When YMgZn in P-62m (crystal structure from r2SCAN) is calculated with DFT (r2SCAN), the mean Fermi velocity is 4.11 ×10⁵ m/s.

When B2 YAu (crystal structure from r2SCAN) is calculated with DFT (r2SCAN), the mean Fermi velocity is 7.60 ×10⁵ m/s.

When Sc5Rh2In4 in Pbam (r²SCAN geometry, c < a < b setting) is calculated with LAK, the mean Fermi velocity is 4.54 ×10⁵ m/s.

We ran DFT (r2SCAN) on Zr3Al4C6 in R-3m (r2SCAN structure) and found that its mean Fermi velocity is 5.15 ×10⁵ m/s.